Simulation summary

1. Al2BiSb (101) (I-42d), terminated by half a plane of Bi over Al, from the bulk band edges: r2SCAN+rVV10 electron affinity 3.45 eV
2. Ti3AlN (Pm-3m), (110) surface, ending in half a plane of Ti over TiAlN: r2SCAN surface energy 2.34 J/m²